First-principles data

Task: estimate the r2SCAN+rVV10 result for a surface Hf atom (bonded to 5 O and N, and to N of the adsorbate; 1.1 Å below the adsorbate-free surface's top heavy atom) beside intact adsorbed Hf(NMe2)4 on aminated monoclinic HfO<sub>2</sub>(001) with 3.8 × 10¹⁴ cm⁻² bridging NH<sub>2</sub> and 3.8 × 10¹⁴ cm⁻² bridging OH (coverage 0.95 per nm²) (remark: the surface is metastable, as it has a lower form; at best metastable, as a reacted form is lower).
Answer: min. Hf-O bond distance 2.07 Å, longest Hf-O bond distance 2.30 Å, length of the Hf–N bond 2.21 Å and Hf–N bond length to the adsorbate 2.39 Å